First-principles data

| compound | method | remark | energy of the dissociatively chemisorbed state relative to the isolated molecule and sheet [eV] |
|---|---|---|---|
| single HF molecule on free-standing 1H-MoS₂ monolayer with a nearest top-bottom pair of S vacancies | r²SCAN+rVV10 | r2SCAN+rVV10 missed its lab check on the few such cases measured; one such state, which may not be the lowest | -1.53 |